Computed values

compound & symmetry & theory & formation energy [eV per atom] \\
\hline
orthorhombic Cm$_2$PN$_4$ & Pnma & DFT-r2SCAN & -1.22 \\
Na3Sr2EuBiP2 & Amm2 & r2SCAN+rVV10 & -0.93 \\